DFT results

orthorhombic PbMg3S2Se2 [No. 65]; PET-OMat-S (machine-learned potential); bulk modulus B: 60 GPa